DFT results

Compound & Symmetry & experiment & Method & Calculated band gap [eV] \\
\hline
BaCuBiSe$_{3}$ & P2$_{1}$/m & - & HSEsol & 1.49 \\
diarsenic trioxide & Fdd2 & As2O3 (phase not stated): band gap 4.0 eV & hybrid DFT (HSE06) & 4.72 \\